Computed values

[r²SCAN+rVV10] a free-standing (110) film of 3 cation layers cut from tetragonal (P42/nmc) ZrO2, indexed on a 3.6 × 3.6 × 5.2 Å cell, bare (remark: not checked against measurements; the film left that phase as it relaxed, and what it became depends on the search): out-of-plane distance between metal-ion layers 1 and 2, numbered from each free surface and averaged over the two = 2.712 Å
[r²SCAN+rVV10] freestanding (210)-oriented antipolar Pbca HfO2 thin film with a thickness of 3 cation layers, indexed on a 10.0 × 5.2 × 5.0 Å cell, bare (remark: not checked against measurements; it may have no barrier to the lower form; only metastable): out-of-plane distance between metal-ion layers 1 and 2, numbered from the termination with the higher vacuum level = 2.017 Å, out-of-plane distance between metal-ion layers 2 and 3, numbered from the termination with the higher vacuum level = 1.367 Å
[r²SCAN+rVV10] a free-standing (101) film of 8 cation layers cut from polar orthorhombic (Pca21) Hf0.5Zr0.5O2, polar axis c, Hf and Zr in alternate planes, in-plane lattice relaxed, with areas as cut, with 1 × (OH⁻ added on the positive face and H⁺ added on the negative face) per 37 Å² cell (remark: not checked against measurements): separation of cation layers 1 and 2 (layer 1 at the face with positive polarization charge) = 1.654 Å, separation of cation layers 2 and 3 (layer 1 at the face with positive polarization charge) = 1.844 Å, separation of cation layers 3 and 4 (layer 1 at the face with positive polarization charge) = 1.822 Å, separation of cation layers 4 and 5 (layer 1 at the face with positive polarization charge) = 1.850 Å, separation of cation layers 5 and 6 (layer 1 at the face with positive polarization charge) = 1.795 Å, separation of cation layers 6 and 7 (layer 1 at the face with positive polarization charge) = 1.929 Å